Computed values

DD-r²SCANH with spin-orbit coupling gives CdAlSbTe (Pmn2$_1$) an excess of the least direct gap over the band gap by DD-r2SCANH of 0.00 eV.
DD-r²SCANH with spin-orbit coupling predicts that sodium antimony disulfide (C2/m) has an excess of the least direct gap over the band gap by DD-r2SCANH of 0.00 eV.
DD-r²SCANH with spin-orbit coupling predicts that Cu2ZnIn2S5 (Cm) has an excess of the least direct gap over the band gap by DD-r2SCANH of 0.00 eV.
DD-r²SCANH with spin-orbit coupling gives YVO4 (I41/amd) an excess of the least direct gap over the band gap by DD-r2SCANH of 0.00 eV.
DD-r²SCANH with spin-orbit coupling gives BaPbCl$_2$F$_2$ (P4mm) an excess of the least direct gap over the band gap by DD-r2SCANH of 0.27 eV.
DD-r²SCANH with spin-orbit coupling gives α-La$_2$W$_2$O$_9$ an excess of the least direct gap over the band gap by DD-r2SCANH of 0.00 eV.
DD-r²SCANH with spin-orbit coupling gives CdAlAsSe (Pmm2) an excess of the least direct gap over the band gap by DD-r2SCANH of 0.08 eV.
DD-r²SCANH with spin-orbit coupling gives SrNb$_6$O$_{16}$ (Amm2) an excess of the least direct gap over the band gap by DD-r2SCANH of 0.65 eV.
DD-r²SCANH with spin-orbit coupling predicts that Ag$_2$InGaSe$_4$ (I$\bar{4}$) has an excess of the least direct gap over the band gap by DD-r2SCANH of 0.00 eV.
DD-r²SCANH with spin-orbit coupling gives Ba$_4$Ta$_2$O$_9$ (P6$_3$/m) an excess of the least direct gap over the band gap by DD-r2SCANH of 0.04 eV.
DD-r²SCANH with spin-orbit coupling gives Zr$_3$WN$_6$ (Ia$\bar{3}$) an excess of the least direct gap over the band gap by DD-r2SCANH of 0.00 eV.
DD-r²SCANH with spin-orbit coupling predicts that Sr$_3$Sc$_4$O$_9$ (R3) has an excess of the least direct gap over the band gap by DD-r2SCANH of 0.05 eV.
DD-r²SCANH with spin-orbit coupling predicts that TlAsO$_2$ (Pca2$_1$) has an excess of the least direct gap over the band gap by DD-r2SCANH of 0.37 eV.
DD-r²SCANH with spin-orbit coupling gives Sr$_3$Ga$_2$O$_6$ (R$\bar{3}$) an excess of the least direct gap over the band gap by DD-r2SCANH of 0.00 eV.
DD-r²SCANH with spin-orbit coupling predicts that Ag$_2$CdSiS$_4$ (Pc) has an excess of the least direct gap over the band gap by DD-r2SCANH of 0.06 eV.
DD-r²SCANH with spin-orbit coupling predicts that cubic lead hafnate (Pm$\bar{3}$m) has an excess of the least direct gap over the band gap by DD-r2SCANH of 0.00 eV.
DD-r²SCANH gives forsterite (magnesium orthosilicate) an excess of the least direct gap over the band gap by DD-r2SCANH of 0.00 eV.
DD-r²SCANH with spin-orbit coupling gives CaZn$_2$BeO$_4$ (I$\bar{4}$2m) an excess of the least direct gap over the band gap by DD-r2SCANH of 0.00 eV.
DD-r²SCANH with spin-orbit coupling gives 1:2 ordered perovskite barium zinc tantalate an excess of the least direct gap over the band gap by DD-r2SCANH of 0.12 eV.
DD-r²SCANH with spin-orbit coupling predicts that LiBi4Nb3O14 (C2/c) has an excess of the least direct gap over the band gap by DD-r2SCANH of 0.06 eV.
DD-r²SCANH with spin-orbit coupling predicts that ordered Ga$_{0.75}$Al$_{0.25}$N (Pm) has an excess of the least direct gap over the band gap by DD-r2SCANH of 0.00 eV.
DD-r²SCANH predicts that iron trialuminide (P4$_2$/mnm) has an excess of the least direct gap over the band gap by DD-r2SCANH of 0.64 eV.
DD-r²SCANH with spin-orbit coupling predicts that Ti2SnO6 (P42/mnm) has an excess of the least direct gap over the band gap by DD-r2SCANH of 0.00 eV.
DD-r²SCANH with spin-orbit coupling predicts that Mg3ZnTe4 (P-43m) has an excess of the least direct gap over the band gap by DD-r2SCANH of 0.00 eV.